DFT results

r2SCAN+rVV10 gives a surface W atom (bonded to 2 O and 10 W, and to Cl of the adsorbate; 1.1 Å below the adsorbate-free surface's top heavy atom; one of 2 alike) beside the adsorbed product of the step HfCl4 → HfCl3* + Cl* on W(110)-(2×1) with 0.5 ML of O in threefold hollow sites (adsorbate coverage of 0.88 per nm²) (remark: the product may have lower forms) a shortest W–O bond length of 2.03 Å, a d_max(W–O) of 2.09 Å, a shortest W–W bond length of 2.63 Å, a longest W–W bond length of 3.21 Å and a tungsten–chlorine bond distance to the adsorbate of 2.97 Å.